We ran r2SCAN on Ba₂PdPt₃Sb₄ (space group P4̄m2, no. 115) and found that its CIE 1976 lightness is 70, its a* (CIELAB colour) is 5, its color parameter b* is 5 and its chroma C* is 7. We ran r²SCAN+rVV10 on Cs₂Zn₃SiAs₄ (space group C222, no. 21) and found that its shortest Si–As bond length is 2.41 angstrom, its shortest Zn–As bond length is 2.52 angstrom and its shortest Cs–As bond length is 3.63 angstrom.